Simulation summary

Cl-covered Si(001)-2×1, with one C atom just under the site, reaction H(g) + Cl* → HCl(g) (abstraction by a radical) at a surface Si atom, 2.36 nm² cell; transition-state theory on HSE06-D3(BJ)//r2SCAN+rVV10 with a CCSD(T) cluster correction (remark: r2SCAN+rVV10 missed its lab check on barriers); log10 of the rate of crossing the barrier in s⁻¹ (from the gas at 1 Torr, per free site, 400 °C): 1.6; log10 of the rate of crossing the barrier in s⁻¹ (from the gas at 1 Torr, per free site, 600 °C): 2.6; log10 of the rate of crossing the barrier in s⁻¹ (from the gas at 1 Torr, per free site, 800 °C): 3.2; log10 of the rate of crossing the barrier in s⁻¹ (from the gas at 1 Torr, per free site, 1000 °C): 3.6
non-crystalline SiO$_{2}$ carrying 4.1 OH per nm² of surface, surface O atom (bonded to Si; accepting an H bond from N, accepting an H bond from O; 0.4 Å below the adsorbate-free surface's top heavy atom) beside reacted Zr(NEtMe)4 (turned into C12H34N4Zr (with H2 from the slab, on O)), 0.69 nm⁻² coverage; r2SCAN ΔSCF on r2SCAN+rVV10 geometries (remark: its lab check passed, but had no case like this; one small patch, and a learned potential made the glass; the surface is metastable, as it has a lower form; other products may be lower); core-level O 1s binding energy (from the vacuum level of the adsorbate-free surface, calibrated to one measured line): 535.44 eV; core-level O 1s binding-energy shift (relative to the substrate's own line): -2.77 eV; initial-state part of the O 1s shift (relative to the substrate's own line): -2.25 eV; final-state (screening) part of the O 1s shift (relative to the substrate's own line): -0.52 eV
Σ11 (441)/(-2-25)[1-10] asymmetric tilt grain boundary in rock-salt MgO; DFT (PBEsol) (remark: not checked against measurements); work of separation: 2.28 J/m²
AlH(CH$_{3}$)$_{2}$* on Al/Sc-terminated Al$_{3}$Sc(111) precovered with 16.4 Al*/nm², lateral cell area: 1.16 nm²; rev-vdW-DF2 (remark: the surface itself rearranges; the layer rearranges into a lower form than its reference; an adsorbed state may be short-lived); net Bader charge on the adsorbate: -0.22 e; work function change on adsorption: 0.15 eV; highest harmonic wavenumber of the adsorbate: 3002 cm-1
MoCl$_{5}$ adsorbed on the Si-terminated (10$\bar{1}$1) surface of hexagonal MoSi$_{2}$; rev-vdW-DF2 (remark: this method missed its lab check; the surface itself rearranges); adsorption energy (negative if bound): -3.06 eV; formation energy (against Mo(s), HCl(g) and H2(g)): -3.73 eV
third transition state for cleavage of the Si–Ge bond in the SiGe cluster model Si(GeH$_{3}$)$_{2}$F-GeH$_{3}$ by OH⁻ in aqueous solution, 3 further explicit waters, etchant at 1 mol/L, associative path; at this point: H transfer; ωB97M-V/SMD//B3LYP-D4; intrinsic atomic orbital charge on the central Si: 1.17 e; intrinsic atomic orbital charge on the leaving Ge: -0.14 e
Ag [Fm$\bar{3}$m], Fe solute–vacancy exchange jump into a neighboring Ag site, jump distance 2.9 Å, fractional displacement (0, 0.5, 0.5); DFT (PBEsol) (remark: not checked against measurements); energy barrier: 0.71 eV
Ruddlesden-Popper Ba2HfO4, (001) film at +2% biaxial strain, space group P42/ncm, the ideal Ruddlesden-Popper cell's axes a ≤ b; DFT (LDA) (remark: the same calculation in PBEsol on the r2SCAN+rVV10 structure missed its lab check; functionals give different space groups); optical permittivity along a: 4.38; optical permittivity along b: 4.38; optical permittivity along c: 4.55
hexagonal La$_{2}$O$_{3}$, C$_{\mathrm{O}}$, charge -1, spin 1/2, on the O site with 6 La at a mean 2.73 Å, about D3d symmetry, nucleus: O with 4 La at 2.35 to 2.39 Å, 3.2 Å from the atom with the most spin, mean of 6 alike; DD-PBE0 on HSE06 geometries; isotropic ¹⁷O hyperfine coupling a: -0.75 MHz; axial ¹⁷O hyperfine coupling b (A∥ = a + 2b): -0.97 MHz; quadrupole coupling eQVzz/h of ¹⁷O: 0.13 MHz; net spin on the atom (in its Voronoi cell): 0.009 electrons
V_O in amorphous In-Zn-O (In:Zn = 1:5 at. ratio), 150-atom model no. 1; HISS (remark: a learned potential made the glass; not checked against measurements; the highest saddle's energy is only estimated; corrected for the glass's own relaxation); long-range migration barrier from the deepest site (charge +2): 1.38 eV
clean cobalt (0001) surface, reaction Mo(MeCp)(CO)2(NO) → O* + C8H7MoNO2* (Mo(MeCp)(CO)2(NO) = dicarbonyl(methylcyclopentadienyl)(nitrosyl)molybdenum), A = 0.84 nm², P = 10 Pa; transition-state theory on optB88-vdW//r2SCAN+rVV10 (remark: r2SCAN+rVV10 missed its lab check on sticking probabilities; other bonds change too; with estimated vibrations); log10 of the net rate per site in s⁻¹, ignoring competing reactions (150 °C): 4.2; log10 of the net rate per site in s⁻¹, ignoring competing reactions (250 °C): 4.2; log10 of the net rate per site in s⁻¹, ignoring competing reactions (350 °C): 4.1; log10 of the net rate per site in s⁻¹, ignoring competing reactions (450 °C): 4.1
F atom loss from gaseous WF$_{6}$ to form WF$_{5}$; ωB97M-V//ωB97X-D3(BJ) (remark: not checked against measurements); bond dissociation energy at 0 K: 4.91 eV
LaF$_{3}$ (0001), reaction La(CO)* + 3 F* → La vacancy + LaF3(CO)(g) at a top La atom (originally bonded to 9 F), A = 1.33 nm² per surface cell; r2SCAN+rVV10 (remark: not checked against measurements); desorption energy of the etch product: 6.36 eV
bare m-HfO$_{2}$(001) surface, surface Hf atom (bonded to 6 O; 0.9 Å below the adsorbate-free surface's top heavy atom) beside reacted HBr (split into Br (on Hf) and H (on O)), 0.95 nm⁻² coverage; r2SCAN on r2SCAN+rVV10 geometries (remark: the surface is metastable, as it has a lower form; other products may be lower); Bader charge of Hf (ground state): 2.65 e; Bader charge of Hf (with the core hole, counting its charge): 2.79 e
gas-phase reaction Si(NHEt)(NMe2)3 → SiH(NMe2)3 + HN=CHMe; transition-state theory on CCSD(T)//PBE0-D3(BJ) (remark: not checked against measurements); log10 of the high-pressure rate constant in s⁻¹ (200 °C): -23.1; log10 of the high-pressure rate constant in s⁻¹ (300 °C): -16.8; log10 of the high-pressure rate constant in s⁻¹ (400 °C): -12.4
SiO2 on Si(001), Si dangling bond (backed by three O) with added O (charge -1; 3.0 Å into the amorphous SiO2 from the interface; nearest its centre are O at 0.8 Å, Si at 0.8 Å and H at 1.6 Å) in a stack; PBEsol on HSE06 geometries (remark: atoms' shifts narrowly missed their lab check; one small model of the interface; a bond of the stack has broken); initial-state O 1s binding-energy shift caused by the defect (one atom 4.2 Å from the defect's centre): -0.54 eV; initial-state O 1s binding-energy shift caused by the defect (one atom 4.3 Å from the defect's centre): -0.53 eV; initial-state Si 2p binding-energy shift caused by the defect (one atom 4.4 Å from the defect's centre): -1.72 eV; initial-state O 1s binding-energy shift caused by the defect (one atom 4.4 Å from the defect's centre): -0.41 eV
self-trapped holes (a peroxide at charge +2) in amorphous In-Ga-Zn oxide (In:Ga:Zn = 2:3:1), on atoms within a few Å of an O site at the top of the valence band, originally bonded to Ga at 1.86 Å, Zn at 1.88 Å, In at 2.06 Å, Fermi level at the conduction band minimum, against the perfect film; DFT (r2SCAN) (remark: a learned potential made the glass; not checked against measurements, and a related check on crystals missed; a single hole may be bound too weakly; one site in one model; a lower form of another sort isn't counted; the holes would rather be in the valence band); formation energy (charge +1): 1.75 eV
C at the Σ5 (310)[001] symmetric tilt grain boundary in fcc Ir, interstitial, 4.28 solute atoms per nm²; r2SCAN + Landauer transport (remark: this method missed its lab check on pure metals' clean boundaries; the functionals differ widely on the added resistance; may not be converged); specific resistance added to the clean boundary's: 0.061 fΩ m²; specific resistance: 0.850 fΩ m²; mean electron reflection probability: 63.5 %; Landauer conductance per area: 0.7466 ×10¹⁵ S/m²
the intermediate in the aqueous cleavage of the Ge-O bond of Ge(OH)3-OGeH3 (a cluster model of GeO2) by OH⁻, 3 further explicit waters, etchant at 1 mol/L, associative path; at this point: adduct; ωB97M-V/SMD//B3LYP-D4; Ge-O Wiberg bond order (bond to the leaving group): 0.58; intrinsic atomic orbital charge on the central Ge: 1.70 e; intrinsic atomic orbital charge on the leaving O: -0.94 e
dissociation of adsorbed AlF$_{2}$I into AlF$_{2}$* and I* on Al-terminated Al$_{3}$Ti(110); rev-vdW-DF2 (remark: this method missed its lab check); activation barrier from the adsorbed reactant: 0.25 eV; energy of the transition state relative to the gas-phase reactant: -2.03 eV
IrSi [Pnma], vacancy-mediated Ir self-diffusion jump, jump distance 2.83 Å, fractional displacement (-0.5, 0, 0.09); PBEsol + a wind-force scattering model (remark: the same calculation in r2SCAN missed its lab check; the crystal distorts easily, so it may depend on the cell; may depend on the cell's size; another atom leaves its site on the way; its sign is often wrong in transition metals); electron-wind coefficient K, the wind's effective charge times the resistivity (negative if pushed along the electron flow) (current along the jump): -321 μΩ cm
F_O in orthorhombic Hf$_{0.5}$Zr$_{0.5}$O$_{2}$ between TiN(111) electrodes with 5.6 extra O per nm², N = 6.3×10¹³ cm⁻², 1.3 Å from the electrode's outermost plane at interface 2, site with 3 Ti and 1 Zr bonds; LAK (remark: one site in one model; not checked against measurements); formation energy at the electrode's Fermi level (against F2 molecules and O2 molecules): 0.99 eV
surface reaction between Al(CH$_{3}$)$_{3}$* and MoO$_{2}$Cl$_{2}$* giving Al(CH$_{3}$)$_{3}$Cl* and MoO$_{2}$Cl* on molybdenum (110); harmonic transition-state theory on rev-vdW-DF2 (remark: this method missed its lab check on barriers; a pose with a barely broken bond is lower; only an estimate, as no saddle converged); log10 of the backward rate constant in s⁻¹ (300 °C, per site at unit coverages): 10.3
zinc-blende phase of AlN in which magnesium substitutes for 2.08% of the cations and oxygen for 2.08% of the anions, relaxed lattice parameters and positions (zero stress), one Al$_{47}$MgN$_{47}$O SQS, no configurational averaging; DFT (PBEsol) (remark: not checked against measurements); energy relative to the wurtzite phase: 46.2 meV per formula unit
SiMe3(NEt2) adsorbed on TiN(111), with a full layer of O in the places of the next N, coverage 1.08 per nm², intact; vdW-DF2 (remark: not checked against measurements; an idealized termination; a bond of the surface opens); adsorption energy (negative if bound): -1.59 eV
gas-phase reaction tmeda → CH3N(CH3)CH2CH2 + N(CH3)2, tmeda: tetramethylethylenediamine; RPBE//PBE0-D3(BJ) (remark: not checked against measurements); reaction enthalpy at 298 K: 253.9 kJ/mol
aqueous SiH$_{3}$-F + H2O reaction (Si-F cleavage), associative pathway in pure water, 3 extra explicit H2O; LC-ωPBE-D3(BJ)/SMD//B3LYP-D4 (remark: this method missed its lab check); Gibbs energy of the reactant complex relative to the separated reactants (25 °C): 21.4 kJ/mol; Gibbs energy of the first intermediate relative to the separated reactants (adduct, 25 °C): 17.7 kJ/mol; Gibbs energy of the second intermediate relative to the separated reactants (adduct, 25 °C): 59.4 kJ/mol; Gibbs energy of the product complex relative to the separated reactants (25 °C): 22.9 kJ/mol
planar-constrained hexagonal h-Al$_{0.75}$Sc$_{0.25}$N with 16.7% of the cations replaced by Y, film constrained in plane to the (0001) net of the wurtzite phase, equibiaxial strain -1%, alloy modeled by one Al$_{28}$Sc$_{12}$Y$_{8}$N$_{48}$ SQS; HSE06 on r2SCAN+rVV10 geometries (remark: not checked against measurements); highest filled level relative to the wurtzite film's (aligned at the anions): 1.11 eV; lowest empty level relative to the wurtzite film's (aligned at the anions): -0.75 eV
(010)-oriented TiSi$_{2}$ surface [Fddd], C54 structure, axes b < a < c, 16.7 Å slab, relaxed in the 1×1 cell, cut between atomic planes 1.20 Å apart, with Ti and Si outermost on both sides, for the Si atom 1.13 Å below the outermost atom; DFT (r2SCAN); outward displacement from the bulk site: 0.03 Å; lateral displacement from the bulk site: 0.13 Å; Bader charge: -0.59 e; shortest Si-Si distance: 2.395 Å
bulk InF3 [R-3c], etch reaction InF3(s) + 2 C2H6(g) → InF(C2H5)2(g) + 2 HF(g); ωB97M-V//r2SCAN+rVV10 (remark: only r2SCAN+rVV10 has a lab check's verdict); overall reaction energy per atom removed: 4.85 eV
gas-phase reaction VOCl3 + HF → VOFCl2 + HCl; ωB97M(2)//PBE0-D3(BJ) (remark: not checked against measurements); reaction enthalpy at 298 K: -1.7 kJ/mol
HfO$_{2}$/SiO$_{2}$ dielectric stack on the (001) surface of Si$_{0.75}$Ge$_{0.25}$ constrained in plane to the Si lattice constant, Si atom (bonded to 4 O at 1.60 to 1.63 Å; 2.5 Å into the amorphous SiO2 from the SiO2/HfO2 interface nearest the channel's upper face) in a stack; hybrid DFT (HSE06) (remark: one small model of the interface; the alloy is an ordered stand-in); intrinsic-atomic-orbital (IAO) charge of Si (ground state): 1.83 e